First-principles data

## Ta2Ru5B2P (space group P4/mbm, #127)
r2SCAN meta-GGA results
elastic constant (C11): 493 GPa
elastic constant (C12): 254 GPa
elastic constant (C13): 188 GPa
elastic constant (C33): 519 GPa
elastic constant (C44): 158 GPa
elastic constant (C66): 188 GPa